Computed values

With rev-vdW-DF2, we obtain for *CHCCHCCCHCHO + *O → *CHCCHCCCHCO + *OH on Ru(101̄1) (remark: a lower path, on which other bonds change too, may exist; the barrier may be far too high, as the path may not begin at the reactant's lowest pose) a length of the breaking C-H bond in the transition state of 1.54 angstrom, a length of the forming H-O bond in the transition state of 1.37 angstrom, a magnitude of the imaginary frequency at the transition state in the rigid-slab approximation of 1615 1/cm, a net adsorbate charge at the transition state from Bader analysis of -2.27 e and a ΔE_ZPE‡ for the forward reaction of -0.16 eV. Calculations on the reaction CH2CHC* → CHCHC* + H* on Mo(321) with rev-vdW-DF2 yield a length of the breaking C-H bond in the transition state of 1.61 angstrom, a magnitude of the imaginary frequency at the transition state in the rigid-slab approximation of 1002 1/cm, a net adsorbate charge at the transition state from Bader analysis of -1.53 e and a ΔE_ZPE‡ for the forward reaction of -0.14 eV.